a-Ta<sub>36</sub>Al<sub>54</sub>N<sub>10</sub>, melt-quenched
functional: PBEsol
remark: a learned potential made the glass
typical N–N nearest-neighbor distance: 3.15 Å
typical N-to-nearest-Ta distance: 2.06 Å
typical N-to-nearest-Al distance: 2.02 Å
typical Ta–Ta nearest-neighbor distance: 2.83 Å
typical Ta-to-nearest-Al distance: 2.70 Å
typical Al–Al nearest-neighbor distance: 2.61 Å

amorphous Rh80N20, melt-quenched
functional: PBEsol
remark: some light atoms bonded to each other; a learned potential made the glass
typical N–N nearest-neighbor distance: 2.96 Å
typical N-to-nearest-Rh distance: 1.91 Å
typical Rh–Rh nearest-neighbor distance: 2.58 Å

Mo<sub>2</sub>N (I4<sub>1</sub>/amd, #141), randomly distributed Mo vacancies, 12.0 per 100 lattice sites, or 18% of the Mo sites
functional: PBEsol
remark: the perfect host distorts too; even the perfect host changes shape in PBEsol, so it may not keep this structure
typical N–N nearest-neighbor distance: 2.78 Å
typical separation of N from its nearest Mo neighbour: 2.03 Å
typical Mo–Mo nearest-neighbor distance: 2.72 Å

AlRh (Pm-3m, #221), randomly located nitrogen interstitial defects (N_i), 11.8 per 100 lattice sites
functional: PBEsol
remark: a cell changed shape, which a film might not allow; not fully relaxed
typical N–N nearest-neighbor distance: 2.77 Å
typical separation of N from its nearest Al neighbour: 1.86 Å
typical separation of N from its nearest Rh neighbour: 2.06 Å
typical Al–Al nearest-neighbor distance: 2.86 Å
typical separation of Al from its nearest Rh neighbour: 2.48 Å
typical Rh–Rh nearest-neighbor distance: 2.86 Å